DFT results

CuBSeS (Cc) (carriers: holes) was studied in full matrix elements in PBEsol, on HSE06's bands, where its hole mobility from full matrix elements equals 690 cm²/(V s).

Within full matrix elements in PBEsol, on HSE06's bands, K<sub>5</sub>LiO<sub>2</sub>S (P4/mmm) is found to have a hole mobility from full matrix elements of 1 cm²/(V s).

LiH (P63/mmc) (carriers: holes) was studied in full matrix elements in PBEsol, on HSE06's bands, where its hole mobility from full matrix elements equals 260 cm²/(V s).

YHSe (P-6m2) (carriers: holes) was studied in full matrix elements in PBEsol, on HSE06's bands, where its hole mobility from full matrix elements equals 360 cm²/(V s).

LiBaH3 (Pm-3m) (carriers: holes) was studied in full matrix elements in PBEsol, on HSE06's bands, where its hole mobility from full matrix elements equals 510 cm²/(V s).

Within full matrix elements in PBEsol, on HSE06's bands, cubic antiperovskite Na<sub>3</sub>HTe (carriers: holes) is found to have a hole mobility from full matrix elements of 7 cm²/(V s).

BeICl (Cmmm) (carriers: holes) was studied in full matrix elements in PBEsol, on HSE06's bands, where its hole mobility from full matrix elements equals 16 cm²/(V s).

LiRaH<sub>3</sub> (Pm-3m) (carriers: holes) was studied in full matrix elements in PBEsol, on HSE06's bands, where its hole mobility from full matrix elements equals 390 cm²/(V s).

Within full matrix elements in PBEsol, on HSE06's bands, KLiTe (P-6m2) (carriers: holes) is found to have a hole mobility from full matrix elements of 14 cm²/(V s).

Within full matrix elements in PBEsol, on HSE06's bands, half-Heusler NaMgP (F-43m) (carriers: holes) is found to have a hole mobility from full matrix elements of 16 cm²/(V s).

Within full matrix elements in PBEsol, on HSE06's bands, LaHSe (P-6m2) (carriers: holes) is found to have a hole mobility from full matrix elements of 110 cm²/(V s).

gold monochloride (AuCl) (Cmme) (carriers: holes) was studied in full matrix elements in PBEsol, on HSE06's bands, where its hole mobility from full matrix elements equals 50 cm²/(V s).